Task: estimate the r²SCAN result for Hf on Y's site next to N on O's site in cubic Y2O3 [Ia-3] (charge 0, on the Y site with 6 O at 2.25 to 2.33 Å).
Answer: Bader charge on a single Y atom at 4.0 Å from the defect centre 2.21 e